Calculated properties

Task: estimate the PBEsol result for a (11-20)-oriented surface of SrPdAs (space group P63/mmc, #194) (film thickness 8.5 Å).
Answer: WF 3.77 eV

Task: estimate the HSE06 result for a (111)-oriented surface of L12 VRh3 (film thickness 6.5 Å).
Answer: WF 5.14 eV

Task: estimate the r2SCAN result for a (10-11) film of RuRh (about 9 Å thick ({20-21} on the underlying hexagonal axes), with Pt for the outermost Rh).
Answer: WF 5.03 eV

Q: What does PBEsol give for a (010)-oriented surface of FeCo2B (space group Pnma, #62) (film thickness 16.3 Å)?
A: The WF is 4.33 eV.